First-principles data

We ran PBE+D3(BJ) on ordered TaW<sub>0.5</sub>Mo<sub>0.5</sub>Se<sub>4</sub> (space group P3m1) ((0001) in-plane biaxial strain of +3%) (remark: doubtful) and found that its density of states within about 0.4 eV of the Fermi energy is 0.355 states/eV per atom.

We ran PBE on ordered W<sub>0.5</sub>Mo<sub>0.5</sub>TaS<sub>4</sub> (space group P3m1) ((0001) in-plane biaxial strain of -0.5%) (remark: doubtful) and found that its density of states within about 0.4 eV of the Fermi energy is 0.314 states/eV per atom.

When ordered Al<sub>1.5</sub>Ga<sub>1.5</sub>N<sub>2</sub>As (space group Amm2) (pressure: 5 GPa) is calculated with PBEsol, the density of states within about 0.4 eV of the Fermi energy is 0.211 states/eV per atom.

When CrMoSb<sub>4</sub> (space group P2/m) ((001) in-plane biaxial strain of -0.5%) is calculated with PBEsol, the density of states within about 0.4 eV of the Fermi energy is 0.803 states/eV per atom, the largest local spin magnetic moment μ<sub>spin</sub> is 2.525 μB, the E(ε) − E(0) is 0.626 meV atom⁻¹ and the average in-plane stress (tensile positive) is -0.770 GPa.

We ran WC on ordered Hf<sub>0.5</sub>Ti<sub>1.5</sub>N (space group Pmn2<sub>1</sub>) ((001) in-plane biaxial strain of -2.4%) and found that its density of states within about 0.4 eV of the Fermi energy is 0.529 states/eV per atom.

We ran LDA on C<sub>3</sub>Ge<sub>4</sub>Si<sub>4</sub>Sn<sub>3</sub> (space group R3m) (pressure: 6 GPa) and found that its density of states within about 0.4 eV of the Fermi energy is 0.295 states/eV per atom.

When Si<sub>8</sub>TaW<sub>3</sub> (space group C2/m) is calculated with PBEsol, the density of states within about 0.4 eV of the Fermi energy is 0.211 states/eV per atom.

We ran rVV10 on NbSnMo2S8 (space group P-6m2) and found that its density of states within about 0.4 eV of the Fermi energy is 0.251 states/eV per atom.

We ran PBE on Cr<sub>3</sub>NNa (space group P-4m2) and found that its density of states within about 0.4 eV of the Fermi energy is 0.711 states/eV per atom and its largest local spin magnetic moment μ<sub>spin</sub> is 2.451 μB.

When Ca<sub>2</sub>O<sub>4</sub>Ta (space group Cmce) (constrained to the Ca<sub>2</sub>RuO<sub>4</sub> lattice) is calculated with LDA, the density of states within about 0.4 eV of the Fermi energy is 0.300 states/eV per atom.

We ran PBE on Nb<sub>3</sub>O<sub>8</sub>Zr (space group C222) and found that its density of states within about 0.4 eV of the Fermi energy is 0.383 states/eV per atom.

When filled skutterudite LaP<sub>12</sub>Ru<sub>4</sub> (-1.5% (001) biaxial strain, out-of-plane dimension fixed) is calculated with PBEsol, the density of states within about 0.4 eV of the Fermi energy is 0.162 states/eV per atom, the E(ε) − E(0) is 9.830 meV atom⁻¹ and the average in-plane stress (tensile positive) is -6.890 GPa.

We ran PBEsol on CoFe<sub>7</sub>Ni<sub>6</sub> (space group P4/mmm) (ε_[001] = -2.4%, uniaxial) and found that its density of states within about 0.4 eV of the Fermi energy is 0.953 states/eV per atom, its spin polarisation of the electronic states near the Fermi level is -22.82 %, its largest local spin magnetic moment μ<sub>spin</sub> is 2.543 μB, its E(ε) − E(0) is 3.380 meV atom⁻¹ and its uniaxial stress (tension positive) is -3.935 GPa.

We ran LDA on AgSe (space group C2/c) and found that its density of states within about 0.4 eV of the Fermi energy is 0.401 states/eV per atom.

When cubic BaFeO<sub>3</sub> (space group Pm-3m) (NM calculation) is calculated with PBE (remark: doubtful), the density of states within about 0.4 eV of the Fermi energy is 1.266 states/eV per atom.

We ran GFN1-xTB (tight binding) on MoS<sub>9</sub>W<sub>2</sub> (space group Cmmm) (pressure: 3 GPa) and found that its density of states within about 0.4 eV of the Fermi energy is 0.299 states/eV per atom.